DFT results

With PBEsol, we obtain for atomic S_ads on the (111) face of nickel in Fm$\bar{3}$m, cubic (unreconstructed vicinal (332), close-packed B-type steps (triangular microfacet), terrace width 11.3 Å, one S per 7.3 Å of step length, S at a step site bound to 1 step-edge Ni) an atomic magnetic moment of sulfur of 0.2 μ_B.